Calculated properties

DFT (r2SCAN) run on missing O atom with 2 H atoms added, near the boundary of amorphous La₂O₃ on amorphous SiO₂, 1.6 angstroms inside the SiO₂ (amorphous) from interface 1 (remark: one site in one model; one charge is only metastable; the same calculation in HSE06 missed its lab check) finished: thermodynamic transition level ε(+1/0) relative to the valence band maximum of amorphous La₂O₃ = -0.44 eV